Computed values

r²SCAN run on sodalite-type Al6Ca4O13(110) surface (remark: may be polar) finished: E_surf = 1.64 J m-2
r²SCAN+rVV10 run on Bi2In2Se5 (space group P-3m1), (01-13) surface finished: E_surf = 0.53 J m-2
r²SCAN run on P2PtSi3(11-1) surface (space group #1) (remark: may be polar) finished: E_surf = 1.38 J m-2
r²SCAN run on Pr2NI (space group P63/mmc), (0001) surface finished: E_surf = 0.43 J m-2
r²SCAN run on BaI4Sn(010) surface (space group #13) finished: E_surf = 0.10 J m-2
r²SCAN run on Zr2NiAl3 (space group R-3m), (20-25) surface finished: E_surf = 2.08 J m-2
r²SCAN+rVV10 run on Ba3BiBO3 (space group P63/mmc), (10-12) surface finished: E_surf = 0.78 J m-2
r²SCAN run on Ba3O6Y2(103) surface (space group #139) finished: E_surf = 0.79 J m-2
r²SCAN run on Mg2N2Sr(10-11) surface (space group #164) finished: E_surf = 0.84 J m-2
r²SCAN+rVV10 run on dehydroxylated pyrophyllite (Al2O11Si4) (space group #2), (001) surface finished: E_surf = 0.12 J m-2
r²SCAN+rVV10 run on SiW2(101) surface (space group #140) finished: E_surf = 2.98 J m-2
r²SCAN+U+rVV10 run on Cl6Mn2Tl(10-12) surface (space group #162) finished: E_surf = 0.27 J m-2